{"formula": "intact N2 molecule in the interstitial space of amorphous In–Ga–Zn oxide (In/Ga/Zn = 10/1/1)", "case": "mean over sites beside voids", "xc": "r²SCAN + transition-state theory", "remark": "a learned potential made the glass; not checked against measurements; a lower hop is often missed; one hop doesn't show how mobile it is", "log10 of the lowest-barrier hop's rate per second (charge 0, N2 moves to another place, at 100 °C)": -6.1, "log10 of the lowest-barrier hop's rate per second (charge 0, N2 moves to another place, at 250 °C)": -0.7, "log10 of the lowest-barrier hop's rate per second (charge 0, N2 moves to another place, at 400 °C)": 2.2}
{"formula": "F_i defect in amorphous In-Ga-Zn oxide, cation ratio In:Ga:Zn = 2:2:1", "case": "mean over sites", "xc": "HSE06 + transition-state theory with r²SCAN prefactors", "remark": "a learned potential made the glass; not checked against measurements; a lower hop is often missed; one hop doesn't show how mobile it is", "log10 of the lowest-barrier hop's rate per second (charge -1, F moves to another place, at 100 °C)": 1.1, "log10 of the lowest-barrier hop's rate per second (charge -1, F moves to another place, at 250 °C)": 4.4, "log10 of the lowest-barrier hop's rate per second (charge -1, F moves to another place, at 400 °C)": 6.3}
{"formula": "H_i defect in amorphous In-Al-Zn oxide, cation ratio In:Al:Zn = 3:1:2", "case": "mean over sites", "xc": "HSE06 (relaxed in HSE06) + transition-state theory with r²SCAN prefactors", "remark": "a learned potential made the glass; not checked against measurements; in r2SCAN it would probably ionise first at some sites", "log10 of the lowest-barrier hop's rate per second (charge -1, H moves among the metals, at 100 °C)": 2.9, "log10 of the lowest-barrier hop's rate per second (charge -1, H moves among the metals, at 250 °C)": 5.7, "log10 of the lowest-barrier hop's rate per second (charge -1, H moves among the metals, at 400 °C)": 7.3}
{"formula": "Cl dopant at the O site of amorphous Ga-Zn-O with cation ratio Ga:Zn = 1:1", "case": "mean over sites", "xc": "HISS + transition-state theory with r²SCAN prefactors", "remark": "a learned potential made the glass; not checked against measurements; a lower hop is often missed; one hop doesn't show how mobile it is", "log10 of the lowest-barrier hop's rate per second (charge +1, Cl moves to another place, at 100 °C)": -9.4, "log10 of the lowest-barrier hop's rate per second (charge +1, Cl moves to another place, at 250 °C)": -2.9, "log10 of the lowest-barrier hop's rate per second (charge +1, Cl moves to another place, at 400 °C)": 0.7}
{"formula": "H at an interstitial site in low-density amorphous InGaZnO4, ρ = 5.53 g cm⁻³", "case": "mean over sites", "xc": "r²SCAN + transition-state theory", "remark": "a learned potential made the glass; not checked against measurements; leaves out hops that are too fast for the theory, which lowers the mean", "log10 of the lowest-barrier hop's rate per second (charge +1, the proton moves to another O, at 400 °C)": 7.9}